## Th2Be2AlSi (space group P-6m2)
r²SCAN results
theoretical VBM–CBM gap: 0.00 eV

## Li2HgZrF8 (space group I-4)
r²SCAN results
cell volume per atom: 11.7 A^3/atom